* rocksalt chromium nitride [Fm$\bar{3}$m]: DFT (PBE) (remark: the same as without the splitting, since it is a metal in PBE) highest Γ phonon frequency (with NAC) 524 cm⁻¹
* germanium: r2SCAN0 (remark: the same as without the splitting, since it has no polar mode) highest Γ phonon frequency (with NAC) 312 cm⁻¹ [expt.: zone-centre LO phonon 301 cm⁻¹ (diamond, 298 K)]